Q: What does ωB97X-V give for the vapor-phase oxidative addition (OA) step NiCl2 + N2H4 → Ni(NH2)2Cl2 (remark: spin-contaminated; a species has a lower, rearranged form; the path may end in a higher isomer of the product)?
A: The N-N distance (broken bond, in the product) is 3.59 Å, the N-N Mayer bond order (broken bond, in the product) is 0.07, the Ni-N distance (new bond in the product) is 1.79 Å, the Ni-N Mayer bond order (new bond in the product) is 0.92 and the Hirshfeld charge on the Ni in the product is 0.18 e.

Q: What does ωB97X-D3(BJ) give for the vapor-phase oxidative addition (OA) step RhH(PF3)3 + N2H4 → RhH(NH2)2(PF3)3 (remark: a species has a lower, rearranged form; a species is a high-lying quintet, not what would really form)?
A: The N-N distance (broken bond, in the product) is 4.91 Å, the N-N Mayer bond order (broken bond, in the product) is 0.00, the Rh-N distance (shorter new bond in the product) is 2.01 Å, the Rh-N Mayer bond order (shorter new bond in the product) is 0.93, the Rh-N distance (longer new bond in the product) is 2.90 Å and the Rh-N Mayer bond order (longer new bond in the product) is 0.10.